| crystal | symmetry | case | theory | largest atomic magnetic moment from PBEsol+U+V [μ_B] |
|---|---|---|---|---|
| Mn9O8Cl2 | P-4m2, #115 | element: Mn | PBEsol+U+V (U and V by linear response) | 4.04 |
| layered perovskite Sr2TiO4 | - | element: Ti | PBEsol+U+V (U and V by linear response) | 0.00 |
| Na2FeO3 | C2, #5 | element: Fe | PBEsol+U+V (U and V by linear response) | 3.88 |
| Fe2TiO5 | Cc, #9 | element: Fe | PBEsol+U+V (U and V by linear response) | 3.91 |
| kutnohorite CaMn(CO3)2 | - | element: Mn | PBEsol+U+V (U and V by linear response) | 4.29 |
| LiCoF4 | P21/c, #14 | element: Co | PBEsol+U+V (U and V by linear response) | 3.00 |
| Mg3NiO4 | Pm-3m, #221 | element: Ni | PBEsol+U+V (U and V by linear response) | 1.65 |
| K2CoPdF6 | P4/m, #83 | element: Pd | PBEsol+U+V (U and V by linear response) | 2.59 |